Relaxed structures from a DFT study of these cases:
- C on O's site with added H near the interface of amorphous HfO2 on amorphous In3GaZn2O8
- C on O's site near the interface of amorphous HfO2 on amorphous In3GaZn2O8

They can include metastable forms and reference structures, such as a clean host or a free molecule. Learned potentials proposed many of the starting structures, and made any amorphous part.

A periodic cell (CGa10Hf40In30O159Zn20, charge +5, net moment 1 μB), relaxed in r2SCAN:
260
Lattice="11 0 0 0 11 0 0 0 26.6804" pbc="T T T"
O 4.397 5.711 0.347
In 1.765 9.241 0.309
O 5.112 10.981 0.532
Ga 0.85 4.078 0.726
O 3.517 8.246 0.743
O 10.479 5.387 0.833
In 9.666 1.808 0.954
Zn 5.091 1.851 1.106
O 0.383 7.757 1.168
O 7.042 5.319 1.405
O 7.462 9.657 1.489
Zn 6.961 7.431 1.553
In 9.695 9.365 1.816
O 0.597 2.621 1.892
O 0.77 10.188 1.927
O 1.962 5.055 1.951
In 4.879 9.52 2.013
In 1.89 0.96 2.079
In 3.691 6.501 2.116
O 8.832 7.402 2.164
Zn 7.261 0.39 2.346
In 8.904 5.204 2.317
Ga 0.768 6.436 2.45
O 9.284 0.377 2.453
O 3.604 2.141 2.457
O 6.439 2.275 2.504
Zn 5.948 4.144 2.458
O 9.165 3.157 2.764
O 5.386 7.622 2.808
O 3.176 10.421 3.009
Zn 3.043 3.797 3.266
O 2.149 7.297 3.363
O 4.611 5.03 3.509
O 5.822 10.693 3.609
O 10.576 5.731 3.651
In 1.617 9.229 3.764
Zn 4.306 0.884 3.886
Zn 7.742 2.455 3.945
In 0.012 3.457 3.958
O 10.394 9.14 3.979
O 0.794 1.312 4.193
O 7.887 5.573 4.236
In 9.183 7.393 4.437
In 10.021 0.199 4.455
In 5.787 6.59 4.684
O 1.903 3.885 4.814
O 8.057 0.698 4.889
O 7.27 8.072 5.003
In 6.681 9.947 5.388
O 3.644 1.33 5.607
O 7.051 3.095 5.679
O 9.783 3.614 5.672
Ga 8.093 4.646 5.842
O 1.954 9.386 5.847
O 3.925 6.997 5.85
In 1.641 1.224 6.148
In 2.687 5.309 6.095
O 6.356 5.502 6.393
O 9.992 7.722 6.366
O 10.741 0.16 6.474
Ga 3.421 8.569 6.666
Zn 0.174 9.197 6.673
O 4.883 9.742 6.661
Zn 5.471 3.587 6.848
In 7.767 1.454 6.859
Ga 4.368 0.487 7.09
O 7.703 10.379 7.198
O 1.057 5.637 7.331
In 10.74 4.03 7.527
O 3.748 4.202 7.486
O 5.745 1.572 7.555
O 8.839 5.202 7.571
O 0.902 2.336 7.833
Ga 9.291 7.007 7.842
O 2.812 0.443 8.078
Zn 6.367 6.281 8.076
O 9.043 2.204 8.302
O 2.907 8.262 8.495
In 10.481 0.661 8.57
O 7.74 7.595 8.646
O 0.247 9.595 8.609
O 6.211 3.954 8.736
Zn 1.501 6.779 8.779
In 7.226 9.61 9.019
Zn 2.212 2.142 9.272
In 8.173 3.927 9.327
O 10.525 7.096 9.313
Zn 5.845 2.012 9.528
In 4.24 4.574 9.504
In 2.134 10.066 9.537
O 5.426 6.334 9.743
O 10.225 4.355 9.779
O 9.124 10.422 9.95
O 4.009 2.487 9.989
O 6.348 0.212 10.09
Ga 10.316 8.902 10.134
O 0.921 0.775 10.246
O 2.708 6.101 10.206
In 4.069 7.791 10.403
O 6.058 8.795 10.7
O 7.46 2.636 10.813
Ga 9.835 6.102 10.802
O 8.094 5.373 11.04
O 3.616 9.787 11.023
O 1.797 3.231 11.097
O 0.897 9.019 11.164
In 8.105 0.742 11.301
In 6.93 7.035 11.311
O 9.125 7.893 11.303
In 10.816 3.342 11.509
Ga 5.33 10.423 11.559
In 2.14 5.161 11.981
Zn 0.603 0.242 12.082
In 3.557 2.203 12.066
O 4.046 4.271 12.133
O 0.022 5.562 12.112
O 9.938 1.559 12.326
Zn 7.417 3.803 12.344
O 5.335 1.167 12.394
O 4.96 6.983 12.447
O 7.448 10.336 12.707
O 9.319 3.612 13.045
In 0.974 8.42 13.139
In 8.875 8.822 13.2
O 2.158 1.013 13.343
Ga 4.896 5.362 13.308
O 10.571 10.093 13.329
O 7.941 1.889 13.447
C 9.235 2.302 13.428
O 2.101 6.592 13.559
O 5.005 10.027 13.584
O 7.376 7.465 13.669
O 1.101 3.833 13.77
O 6.42 4.478 13.781
Zn 5.602 8.236 13.858
O 10.35 7.439 14.029
Hf 6.439 0.514 14.214
Hf 0.086 5.589 14.334
Zn 3.243 10.513 14.268
O 9.917 2.085 14.615
O 2.145 8.861 14.825
Hf 1.156 2.155 14.889
O 5.149 1.952 15.035
O 4.178 5.298 15.047
Zn 9.946 10.99 14.968
O 9.415 5.186 15.307
Zn 7.912 6.495 15.261
Hf 3.038 7 15.432
O 8.14 10.906 15.373
O 4.831 7.984 15.624
O 0.643 0.28 15.741
Hf 5.716 3.861 15.701
O 1.259 6.018 16.018
O 2.71 2.355 16.054
O 7.44 2.562 16.213
O 5.923 10.808 16.191
O 3.218 10.721 16.266
O 6.84 5.33 16.438
Hf 9.216 3.519 16.454
O 0.321 3.289 16.557
Hf 1.519 9.807 16.771
Hf 4.444 1.19 16.86
O 7.705 7.848 16.88
Hf 5.853 8.867 17.136
Hf 7.769 0.708 17.243
O 10.853 8.284 17.322
O 4.741 3.353 17.368
O 2.617 7.86 17.362
O 9.535 10.642 17.649
Hf 2.043 3.192 17.782
Hf 0.927 6.7 17.943
O 8.925 4.667 18.004
O 9.278 2.052 18.087
Hf 7.128 5.985 18.329
Hf 9.06 8.736 18.282
O 6.014 1.203 18.354
O 5.454 7.338 18.424
O 4.588 9.818 18.496
O 7.274 9.922 18.456
O 1.372 10.692 18.549
O 3.34 1.8 18.625
O 2.087 4.993 18.647
O 0.809 2.227 19.017
Hf 10.522 0.526 19.224
O 6.127 4.729 19.326
O 10.778 5.781 19.448
O 8.438 7.135 19.436
Hf 5.304 2.951 19.481
Hf 10.045 3.618 19.498
Hf 3.791 8.11 19.497
O 1.616 7.63 19.72
O 10.115 9.406 19.916
Hf 5.956 10.664 20.022
Hf 2.564 0.645 20.156
O 6.89 2.391 20.52
O 8.681 4.486 20.627
O 3.687 6.41 20.598
O 4.562 0.984 20.713
O 9.821 1.893 20.651
Hf 1.587 5.634 20.703
O 2.761 9.674 20.748
O 5.122 8.976 20.918
O 0.651 0.165 21.006
O 4.341 3.641 21.143
O 0.445 3.939 21.08
Hf 9.35 6.305 21.16
Hf 0.734 9.047 21.221
O 7.415 10.572 21.32
O 2.31 1.911 21.733
O 0.191 6.923 21.808
Hf 7.544 3.438 22.025
Hf 0.3 2.059 22.148
O 8.107 7.568 22.077
Hf 4.478 5.454 22.257
O 6.48 5.162 22.392
O 2.32 5.563 22.556
Hf 4.194 2.127 22.689
Hf 3.952 9.119 22.663
Hf 8.255 9.483 22.672
O 2.016 8.533 22.825
O 10.284 9.344 22.775
O 8.936 5.296 23.024
O 4.243 0.023 23.126
O 6.253 2.309 23.234
O 9.02 2.543 23.228
O 4.818 7.324 23.248
O 4.114 4.018 23.645
O 0.647 0.616 23.736
O 0.527 3.195 23.82
Hf 7.337 6.546 23.823
Hf 1.47 6.832 23.846
O 8.684 10.861 24.241
O 7.302 8.601 24.25
Hf 9.805 4.142 24.521
O 3.271 1.815 24.58
Hf 7.59 1.64 24.68
Hf 10.558 10.198 24.719
O 0.019 5.862 24.837
O 6.193 0.146 24.93
O 3.831 9.165 24.861
O 5.835 5.783 25.004
O 2.882 6.267 25.07
Hf 4.182 0.096 25.297
Hf 1.241 1.837 25.306
O 0.652 8.439 25.253
O 8.066 3.503 25.388
O 8.515 6.262 25.472
Hf 3.898 4.277 25.625
Hf 4.575 7.351 25.64
Hf 7.332 9.851 26.111
O 10.889 0.5 26.21
O 10.63 3.077 26.176
O 2.195 3.487 26.284
Zn 6.8 4.625 26.312
Hf 10.179 7.057 26.264
O 9.331 9.056 26.251
O 5.336 3.12 26.371
O 2.431 0.281 26.508
O 7.997 0.943 26.61
O 6.13 8.232 26.599

A periodic cell (CGa10Hf40In30O159Zn20, charge +6), relaxed in HSE06:
260
Lattice="11 0 0 0 11 0 0 0 26.6804" pbc="T T T"
In 1.746 9.249 0.317
O 4.389 5.762 0.352
O 5.082 0.007 0.572
Ga 0.844 4.074 0.732
O 10.489 5.407 0.85
O 3.504 8.281 0.752
In 9.681 1.8 0.959
Zn 5.061 1.869 1.135
O 0.359 7.778 1.173
O 7.07 5.35 1.41
O 7.49 9.66 1.476
Zn 6.957 7.465 1.573
In 9.689 9.373 1.826
O 0.602 2.614 1.898
O 1.962 5.064 1.942
O 0.759 10.198 1.939
In 4.84 9.538 2.025
In 1.892 0.959 2.053
In 3.687 6.53 2.117
O 8.823 7.429 2.235
Zn 7.24 0.398 2.302
In 8.91 5.22 2.334
Zn 5.944 4.16 2.404
Ga 0.756 6.434 2.429
O 9.275 0.387 2.464
O 3.578 2.141 2.489
O 6.437 2.288 2.523
O 9.177 3.176 2.788
O 5.37 7.652 2.824
O 3.145 10.426 3.027
Zn 3.035 3.827 3.251
O 2.134 7.312 3.331
O 4.623 5.051 3.484
O 10.58 5.736 3.648
O 5.809 10.7 3.615
In 1.598 9.223 3.757
Zn 4.275 0.88 3.902
Zn 7.743 2.442 3.95
In 0.009 3.48 3.969
O 10.392 9.164 4.008
O 0.746 1.357 4.236
O 7.903 5.581 4.261
In 9.168 7.407 4.442
In 10.011 0.212 4.456
In 5.79 6.578 4.678
O 1.901 3.925 4.805
O 8.057 0.684 4.917
O 7.25 8.069 5.019
In 6.66 9.938 5.375
O 3.594 1.309 5.628
O 7.081 3.084 5.708
O 9.806 3.644 5.696
O 1.936 9.339 5.836
Ga 8.106 4.641 5.85
O 3.912 6.975 5.853
In 2.683 5.299 6.108
In 1.607 1.224 6.157
O 6.361 5.497 6.389
O 9.984 7.696 6.366
O 10.737 0.145 6.489
Ga 3.408 8.552 6.65
O 4.848 9.741 6.632
Zn 0.159 9.183 6.661
In 7.738 1.429 6.872
Zn 5.492 3.591 6.86
Ga 4.34 0.474 7.093
O 7.633 10.369 7.206
O 1.071 5.603 7.361
In 10.74 4.026 7.541
O 3.765 4.22 7.489
O 5.718 1.56 7.554
O 8.832 5.186 7.597
O 0.886 2.327 7.84
Ga 9.295 6.989 7.846
O 2.803 0.425 8.103
Zn 6.395 6.277 8.072
O 9.024 2.149 8.311
O 2.906 8.245 8.49
In 10.485 0.641 8.57
O 7.751 7.603 8.626
O 0.238 9.574 8.614
O 6.222 3.934 8.749
Zn 1.505 6.761 8.796
In 7.243 9.598 9.034
Zn 2.198 2.117 9.287
In 8.175 3.888 9.334
O 10.522 7.077 9.317
Zn 5.825 1.987 9.534
In 4.255 4.569 9.489
In 2.124 10.035 9.532
O 5.428 6.317 9.73
O 10.206 4.321 9.789
O 3.998 2.51 9.997
O 9.128 10.414 9.953
O 6.351 0.186 10.096
Ga 10.322 8.889 10.14
O 0.918 0.737 10.235
O 2.731 6.086 10.212
In 4.089 7.77 10.381
O 6.073 8.768 10.693
O 7.454 2.612 10.809
Ga 9.819 6.092 10.799
O 8.082 5.373 11.025
O 3.633 9.741 10.976
O 1.779 3.222 11.095
O 0.9 8.991 11.168
In 8.095 0.728 11.301
In 6.922 7.017 11.332
O 9.121 7.886 11.29
In 10.819 3.365 11.54
Ga 5.327 10.4 11.558
In 2.134 5.156 11.976
Zn 0.598 0.254 12.087
In 3.55 2.212 12.07
O 0.022 5.559 12.094
O 4.013 4.263 12.158
O 9.931 1.565 12.306
Zn 7.419 3.778 12.349
O 5.3 1.147 12.377
O 4.974 6.959 12.436
O 7.452 10.326 12.698
O 9.309 3.59 13.033
In 0.961 8.417 13.145
In 8.873 8.813 13.178
O 2.163 1.02 13.315
Ga 4.88 5.351 13.317
O 10.556 10.082 13.308
O 7.951 1.863 13.424
C 9.243 2.278 13.402
O 2.094 6.589 13.544
O 5.013 10.015 13.562
O 7.386 7.461 13.652
O 1.085 3.829 13.75
O 6.398 4.459 13.765
Zn 5.606 8.222 13.856
O 10.344 7.434 14.006
Hf 6.442 0.507 14.212
Hf 0.101 5.591 14.336
Zn 3.257 10.517 14.273
O 9.922 2.065 14.58
O 2.149 8.866 14.796
Hf 1.155 2.153 14.893
O 5.16 1.945 15.03
O 4.183 5.309 15.05
Zn 9.946 10.986 14.961
O 9.431 5.18 15.295
Zn 7.934 6.502 15.267
Hf 3.037 7.011 15.426
O 8.136 10.902 15.368
O 4.833 7.988 15.616
O 0.654 0.271 15.715
Hf 5.73 3.856 15.703
O 2.712 2.351 16.05
O 1.261 6.03 16.009
O 7.447 2.559 16.204
O 5.925 10.809 16.188
O 3.225 10.723 16.258
O 6.86 5.321 16.43
O 0.327 3.28 16.526
Hf 9.22 3.519 16.453
Hf 1.532 9.809 16.773
Hf 4.449 1.197 16.861
O 7.709 7.843 16.883
Hf 5.854 8.864 17.141
Hf 7.768 0.706 17.24
O 2.606 7.873 17.335
O 10.855 8.29 17.322
O 4.755 3.336 17.358
O 9.529 10.646 17.653
Hf 2.044 3.192 17.776
Hf 0.931 6.707 17.944
O 8.946 4.667 17.997
O 9.28 2.056 18.076
Hf 7.139 5.982 18.325
Hf 9.064 8.741 18.288
O 6.019 1.198 18.358
O 5.46 7.334 18.42
O 7.271 9.918 18.445
O 4.594 9.805 18.501
O 1.377 10.709 18.536
O 3.342 1.81 18.625
O 2.079 4.995 18.631
O 0.801 2.242 19
Hf 10.53 0.532 19.219
O 6.134 4.721 19.304
O 8.445 7.136 19.435
Hf 5.315 2.948 19.491
Hf 10.049 3.619 19.506
O 10.786 5.787 19.452
Hf 3.811 8.101 19.516
O 1.634 7.625 19.71
O 10.13 9.414 19.908
Hf 5.955 10.656 20.019
Hf 2.573 0.644 20.156
O 6.893 2.397 20.532
O 9.837 1.895 20.649
O 8.682 4.49 20.628
O 3.688 6.395 20.603
O 4.566 0.977 20.712
Hf 1.593 5.638 20.7
O 2.761 9.673 20.747
O 5.116 8.97 20.924
O 0.664 0.172 20.993
O 0.45 3.941 21.076
O 4.367 3.637 21.164
Hf 9.359 6.303 21.156
Hf 0.74 9.051 21.22
O 7.416 10.55 21.309
O 2.322 1.91 21.732
O 0.203 6.93 21.801
Hf 7.54 3.45 22.035
Hf 0.316 2.063 22.143
O 8.126 7.566 22.085
Hf 4.474 5.452 22.276
O 6.48 5.176 22.404
O 2.32 5.561 22.555
Hf 4.202 2.127 22.704
Hf 3.95 9.129 22.673
Hf 8.26 9.482 22.67
O 2.016 8.539 22.824
O 10.288 9.355 22.772
O 8.936 5.29 23.02
O 4.258 0.03 23.143
O 6.261 2.312 23.249
O 9.008 2.55 23.238
O 4.8 7.334 23.251
O 0.649 0.623 23.734
O 4.119 4.015 23.667
O 0.514 3.19 23.825
Hf 7.348 6.547 23.821
Hf 1.48 6.836 23.838
O 7.311 8.598 24.248
O 8.682 10.851 24.247
Hf 9.798 4.149 24.526
O 3.272 1.805 24.596
Hf 7.602 1.643 24.684
Hf 10.567 10.205 24.712
O 0.032 5.867 24.831
O 3.828 9.176 24.862
O 6.196 0.159 24.969
O 5.839 5.811 25.011
O 2.892 6.275 25.068
Hf 4.184 0.098 25.316
Hf 1.24 1.848 25.3
O 0.662 8.447 25.257
O 8.061 3.505 25.391
O 8.539 6.252 25.462
Hf 3.883 4.316 25.64
Hf 4.58 7.374 25.643
Hf 7.358 9.845 26.099
O 10.893 0.509 26.201
O 10.623 3.087 26.19
Hf 10.195 7.062 26.25
O 9.348 9.05 26.249
O 2.186 3.498 26.282
Zn 6.809 4.65 26.311
O 2.423 0.279 26.529
O 5.306 3.198 26.462
O 8.018 0.949 26.617
O 6.129 8.259 26.602

A periodic cell (CGa10Hf40In30O159Zn20, charge +4), relaxed in HSE06:
260
Lattice="11 0 0 0 11 0 0 0 26.6804" pbc="T T T"
In 1.742 9.223 0.273
O 4.384 5.765 0.36
O 5.073 0.003 0.547
Ga 0.852 4.054 0.742
O 3.498 8.272 0.76
In 9.672 1.795 0.93
O 10.525 5.366 0.911
Zn 5.058 1.861 1.098
O 0.442 7.756 1.141
O 7.043 5.3 1.432
Zn 6.935 7.391 1.436
O 7.451 9.645 1.482
O 8.892 7.341 1.636
In 9.645 9.388 1.782
In 1.914 0.924 1.941
O 0.616 2.58 1.913
O 0.728 10.188 1.916
O 1.97 5.054 1.951
In 4.867 9.512 1.983
In 3.673 6.528 2.12
Zn 7.219 0.409 2.246
In 8.911 5.233 2.324
O 3.57 2.131 2.447
Zn 5.899 4.136 2.405
Ga 0.759 6.428 2.411
O 9.255 0.398 2.452
O 6.43 2.28 2.492
O 9.192 3.189 2.784
O 5.4 7.622 2.783
O 3.133 10.401 2.971
Zn 3.023 3.805 3.227
O 2.127 7.305 3.354
O 4.604 5.041 3.491
O 5.782 10.701 3.575
O 10.528 5.886 3.654
In 1.566 9.223 3.707
Zn 4.231 0.855 3.856
Zn 7.746 2.439 3.905
O 10.308 9.11 3.915
In 0.009 3.371 3.973
O 7.939 5.629 4.241
O 0.701 1.292 4.297
In 9.966 0.155 4.454
In 5.803 6.601 4.64
In 9.253 7.38 4.568
O 1.857 3.974 4.74
O 8.024 0.682 4.881
O 7.315 8.097 4.898
In 6.648 9.931 5.315
O 3.526 1.32 5.556
O 7.064 3.105 5.635
O 9.813 3.641 5.677
Ga 8.105 4.643 5.823
O 3.87 7.002 5.785
O 1.885 9.414 5.809
In 2.644 5.323 6.056
In 1.562 1.031 6.207
O 6.354 5.526 6.326
O 10.599 0.104 6.521
O 10.05 7.758 6.457
O 4.811 9.739 6.522
Ga 3.369 8.562 6.61
In 7.688 1.437 6.817
Zn 5.472 3.64 6.788
Zn 0.194 9.237 6.825
Ga 4.339 0.48 6.974
O 7.495 10.384 7.179
O 3.75 4.264 7.432
O 1.059 5.553 7.367
O 5.669 1.603 7.473
O 8.835 5.195 7.539
In 10.708 3.975 7.566
O 0.816 2.212 7.902
Ga 9.301 6.963 7.869
O 2.815 0.367 7.99
Zn 6.407 6.148 8.105
O 8.931 2.217 8.236
O 2.897 8.214 8.437
O 7.71 7.546 8.529
In 10.335 0.69 8.626
O 6.235 4.021 8.641
O 0.37 9.793 8.748
Zn 1.551 6.709 8.792
In 7.157 9.489 8.989
Zn 2.233 2.083 9.218
O 10.562 7.13 9.307
Zn 5.78 1.9 9.429
In 8.133 3.913 9.385
In 4.228 4.578 9.452
In 2.346 9.993 9.56
O 10.199 4.346 9.721
O 5.433 6.262 9.782
O 9.002 10.191 9.768
O 4.016 2.563 9.906
O 6.306 0.111 10.066
Ga 10.341 8.892 10.137
O 2.71 6.065 10.262
In 4.149 7.641 10.557
O 2.044 0.711 10.677
O 7.29 2.513 10.687
O 10.255 1.238 10.768
Ga 9.856 6.088 10.79
O 6.216 8.679 10.798
O 8.143 5.391 10.938
O 1.631 3.252 11.056
O 3.789 9.579 11.059
In 8.243 0.706 11.154
O 0.89 9.091 11.212
O 9.195 7.886 11.342
In 10.637 3.217 11.476
In 6.999 6.93 11.488
Ga 5.487 10.33 11.605
Zn 0.611 0.176 11.854
In 3.311 2.018 11.885
In 2.038 5.061 12.017
O 3.933 4.133 12.14
O 10.941 5.499 12.141
Zn 6.396 2.944 12.307
O 5.305 1.252 12.421
O 5.014 6.867 12.516
O 7.431 10.5 12.659
C 9.149 3.085 13.112
O 8.313 2.114 13.155
In 0.946 8.505 13.184
In 8.88 8.933 13.161
O 10.458 10.314 13.222
Ga 4.787 5.221 13.312
O 2.233 0.989 13.435
O 2.033 6.591 13.517
O 5.047 10.017 13.591
O 6.269 4.217 13.674
O 7.427 7.545 13.691
O 1.105 3.851 13.902
Zn 5.596 8.171 13.922
O 9.168 4.006 13.957
O 10.337 7.542 14.013
Hf 6.35 0.483 14.296
Hf 0.037 5.62 14.327
Zn 3.257 10.504 14.355
O 2.201 8.84 14.788
Hf 1.248 2.077 14.876
Zn 9.938 0.295 14.95
O 5.091 1.923 15.092
O 4.188 5.306 15.056
O 8.113 0.078 15.305
O 10.35 2.234 15.444
Zn 8.048 6.662 15.362
Hf 3.021 6.983 15.422
O 0.71 0.067 15.608
Hf 5.765 3.858 15.719
O 4.812 8.013 15.651
O 9.645 5.576 15.765
O 1.318 5.981 15.969
O 7.444 2.62 16.202
O 5.894 10.806 16.213
O 2.512 2.492 16.278
O 6.853 5.393 16.344
O 3.192 10.763 16.319
Hf 9.219 3.667 16.427
Hf 1.493 9.737 16.81
Hf 4.41 1.223 16.947
O 7.659 7.913 16.904
Hf 5.806 8.892 17.194
Hf 7.787 0.774 17.265
O 2.555 7.818 17.34
O 4.799 3.345 17.37
O 10.831 8.23 17.367
O 0.109 3.978 17.532
O 9.511 10.631 17.63
Hf 0.837 6.541 17.895
Hf 1.973 3.298 18.02
O 9.229 2.029 18.149
O 8.614 4.571 18.129
Hf 7.079 5.957 18.321
Hf 9.045 8.741 18.294
O 6.012 1.223 18.373
O 5.362 7.362 18.423
O 4.532 9.858 18.531
O 7.245 9.955 18.472
O 1.333 10.633 18.568
O 3.378 1.878 18.714
O 2.219 5.128 18.791
O 0.881 2.071 19.153
Hf 10.477 0.508 19.259
Hf 10.02 3.63 19.418
O 6.001 4.807 19.373
O 8.359 7.138 19.428
Hf 5.286 2.984 19.509
O 10.703 5.831 19.496
Hf 3.713 8.111 19.494
O 1.543 7.639 19.712
O 10.049 9.423 19.945
Hf 5.921 10.671 20.043
Hf 2.515 0.652 20.151
O 6.858 2.433 20.547
O 4.54 0.991 20.747
O 9.812 1.907 20.665
O 8.7 4.489 20.684
Hf 1.539 5.707 20.748
O 3.638 6.519 20.72
O 2.722 9.669 20.766
O 5.083 8.993 20.926
O 0.622 0.147 21.031
O 0.476 3.946 21.02
Hf 9.303 6.317 21.135
O 4.312 3.659 21.186
Hf 0.709 9.041 21.216
O 7.379 10.591 21.341
O 2.298 1.895 21.75
O 0.131 6.94 21.861
Hf 7.526 3.48 22.036
Hf 0.293 2.097 22.103
O 8.061 7.579 22.086
Hf 4.428 5.458 22.297
O 6.436 5.188 22.416
O 2.27 5.582 22.607
Hf 3.906 9.111 22.645
Hf 4.176 2.119 22.691
Hf 8.229 9.491 22.669
O 1.967 8.526 22.834
O 10.245 9.361 22.787
O 4.231 0.004 23.14
O 8.887 5.317 23.054
O 6.228 2.331 23.264
O 8.955 2.574 23.263
O 4.797 7.351 23.301
O 0.606 0.648 23.722
O 4.071 4.011 23.68
O 0.463 3.221 23.812
Hf 7.301 6.559 23.821
Hf 1.387 6.847 23.885
O 8.644 10.875 24.248
O 7.306 8.612 24.267
Hf 9.757 4.184 24.549
O 3.233 1.785 24.577
Hf 7.569 1.664 24.674
Hf 10.536 10.218 24.697
O 10.959 5.884 24.92
O 3.749 9.175 24.873
O 6.164 0.166 24.952
O 5.787 5.793 25.013
O 2.835 6.288 25.1
Hf 4.155 0.089 25.288
Hf 1.203 1.872 25.259
O 0.611 8.474 25.26
O 8.059 3.486 25.452
O 8.456 6.224 25.487
Hf 3.87 4.329 25.643
Hf 4.529 7.375 25.619
Hf 7.325 9.866 26.082
O 10.88 0.536 26.194
O 10.619 3.096 26.199
O 9.326 9.12 26.232
O 2.187 3.478 26.289
Zn 6.795 4.659 26.306
O 5.29 3.192 26.438
Hf 10.062 7.084 26.377
O 2.406 0.271 26.528
O 7.977 0.941 26.632
O 6.074 8.29 26.571
